First-principles data

ScCoBC (Pm), Pm ordered phase, 100% dissimilar pairs by MACE-MPA-0 (machine-learned potential) (remark: without LO-TO splitting) → highest phonon wavenumber at q = 0 (without LO–TO splitting) 1089 cm⁻¹
MnCo3Pd2Ni2 (P-4m2) by LDA (remark: without LO-TO splitting) → highest phonon wavenumber at q = 0 (without LO–TO splitting) 270 cm⁻¹
Pt-Ag compound PtAg<sub>5</sub> (P-62m) by MACE-MPA-0 (machine-learned potential) (remark: without LO-TO splitting) → highest phonon wavenumber at q = 0 (without LO–TO splitting) 158 cm⁻¹
LaNi4Al2 (I4/mmm) by MACE-MPA-0 (machine-learned potential) (remark: without LO-TO splitting) → highest phonon wavenumber at q = 0 (without LO–TO splitting) 379 cm⁻¹